Simulation summary

r²SCAN+rVV10 run on amorphous Ge7Te86Se7 (at.%) (remark: a learned potential made the glass) finished: density = 5.537 g/cm³, Young's modulus = 18.9 GPa, mean coordination = 2.39, mean bond length = 2.765 Å, formation energy = 0.0916 eV/atom
r²SCAN with HSE06's shift run on amorphous Al0.87Zr0.13O0.77N0.53 (remark: a learned potential made the glass) finished: calculated Tauc gap = 4.05 eV, refractive index at 633 nm = 1.972
r²SCAN with HSE06's shift run on amorphous Hf65Al21Nb14 oxide (remark: a learned potential made the glass) finished: calculated Tauc gap = 4.48 eV, refractive index at 633 nm = 2.054
r²SCAN run on amorphous Al2O3–HfO2–SiO2 (27.4 mol% Al2O3, 38.2 mol% HfO2, 34.4 mol% SiO2) (remark: a learned potential made the glass) finished: static dielectric constant = 9.17
r²SCAN with HSE06's shift run on amorphous SnO2–Ga2O3–ZnO (72.8 mol% SnO2, 15.6 mol% Ga2O3, 11.6 mol% ZnO) (remark: a learned potential made the glass) finished: refractive index at 633 nm = 2.037
a learned potential run on amorphous Sb24Se76 (at.%) finished: density = 4.930 g/cm³, number density = 33.27 atoms/nm³
HSE run on amorphous As34Si11.5Se54.5 (remark: a learned potential made the glass) finished: calculated gap without tail states = 2.42 eV
r²SCAN run on amorphous Sb33S67 (remark: a learned potential made the glass) finished: static dielectric constant = 17.7
r²SCAN with HSE06's shift run on amorphous Ge23Sb23Se29Te25 (remark: a learned potential made the glass; this method failed a lab check: Tauc gap, between like materials) finished: calculated Tauc gap = 0.776 eV
r²SCAN run on amorphous Al0.51Si0.49O1.47N0.18 (remark: a learned potential made the glass) finished: formation energy = -2.75 eV/atom
r²SCAN run on amorphous Co71P21Ni8 (remark: a learned potential made the glass) finished: density = 8.082 g/cm³, mean coordination = 11.9, mean bond length = 2.468 Å, formation energy = -0.126 eV/atom
r²SCAN run on amorphous Ge6As11Se83 (at.%) (remark: a learned potential made the glass) finished: static dielectric constant = 8.42
r²SCAN run on amorphous Ge23Se53S24 (at.%) (remark: a learned potential made the glass) finished: static dielectric constant = 7.04
r²SCAN run on amorphous Si29Ga8Se63 (remark: a learned potential made the glass) finished: static dielectric constant = 6.63
r²SCAN run on amorphous SiO2–MgO (54 mol% SiO2, 46 mol% MgO) (remark: a learned potential made the glass) finished: formation energy = -2.914 eV/atom
r²SCAN+rVV10 run on amorphous SnO2-ZrO2 (molar ratio 72:28) (remark: a learned potential made the glass) finished: density = 6.176 g/cm³, Young's modulus = 130 GPa, mean coordination of the cations = 6.04, mean bond length = 2.090 Å, formation energy = -2.25 eV/atom